Simulation summary

tetragonal NaAuC₂ (110) (P4/mmm), 7.9 Å slab by HSEsol → conduction band minimum below the vacuum level 3.71 eV
rhombohedral Ti₄CrN₅ (R3̄m) by LDA → mean density of states in a window of roughly ±0.4 eV centred on EF 0.508 states/eV per atom, spin polarization near EF 11.44 %, largest single-site spin moment (m_max) 2.094 μ_B